Calculated properties

hybrid DFT (HSE06) run on diamond (C), Ni at a substitutional site (NiC), charge 0, spin 1, about C3v symmetry, nucleus: C with 4 C at 1.52 to 1.55 Å, 3.91 Å from the atom with the most spin, mean of 6 alike finished: principal ¹³C hyperfine value (smallest in size) = 10.5 MHz, principal ¹³C hyperfine value (middle in size) = 10.6 MHz, principal ¹³C hyperfine value (largest in size) = 15.8 MHz, core-polarization part of the isotropic ¹³C hyperfine coupling = -1.50 MHz
hybrid DFT (HSE06) run on 4H-CSi, Pt substituting for Si (PtSi), 4H polytype, charge -1, spin 3/2, on the hexagonal site of Si, about C3v symmetry, nucleus: C with 3 Si at 1.84 Å and 1 Pt at 2.09 Å, 2.09 Å from the atom with the most spin finished: principal ¹³C hyperfine value (smallest in size) = 6.98 MHz, principal ¹³C hyperfine value (middle in size) = 6.98 MHz, principal ¹³C hyperfine value (largest in size) = 25.4 MHz, core-polarization part of the isotropic ¹³C hyperfine coupling = -8.01 MHz